{"formula": "Nb2MoOs", "sg": "#225", "xc": "DFT-r2SCAN", "shear modulus G [GPa]": 122, "Young's modulus E [GPa]": 317}
{"formula": "Fe5Ni", "sg": "#65", "case": "j: 1.1, double counting: fixed, bands: r2scan, kelvin: 600", "xc": "r2SCAN+DMFT at 600 K with J = 1.1 eV and a fixed double counting", "relative change in resistivity for a tenfold reduction in the assumed scattering rate [%]": 7, "thermoelectric power factor S²σ of the paramagnetic phase at 600 K from DMFT [μW/(cm K²)]": 0.0, "electronic contribution to the thermal conductivity of the paramagnetic phase at 600 K (DMFT) [W/(m·K)]": 15.0}
{"formula": "TlCu5V3O13", "sg": "#2", "xc": "r2SCAN+U", "B0 [GPa]": 93}
{"formula": "LuBeGe", "sg": "P-6m2", "xc": "DFT-PBEsol", "electrical resistivity at 300 K [μΩ cm]": 14.6}
{"formula": "PbMg2GeN4", "sg": "#31", "xc": "HSE06 with spin-orbit coupling, on the junction's k-mesh", "calculated band gap of the junction material with spin-orbit coupling [eV]": 1.81}
{"formula": "Ba3Ga2As4", "sg": "Pnma", "xc": "HSEsol", "average volume per atom [Å³ per atom]": 28.4}
{"formula": "Zn5Se4S", "sg": "#44", "xc": "r2SCAN+rVV10", "shear modulus G [GPa]": 31, "Young's modulus E [GPa]": 81}
{"formula": "γ-lithium iron(III) oxide", "xc": "r2SCAN+U", "ρ_calc [g/cm³]": 4.40, "signed distance to the hull of all other phases (positive above) [meV per atom]": -60, "experiment": "LiFeO2 (cubic, Fm-3m): density 4.368 g/cm³ (single crystal)"}